At the r2SCAN meta-GGA level, the Al4CoLa (102) surface (No. 51) (no spin) shows a work function of 3.62 eV.